DFT results

compound; symmetry; functional; bulk modulus [GPa]
Mg3MnNi3O8; R-3m; r2SCAN+U; 167
UNiGa5; P4/mmm; DFT-r2SCAN; 102
WC-type TeZr; -; r2SCAN+rVV10; 104
Bi4TeY5; I4/m; r2SCAN+rVV10; 62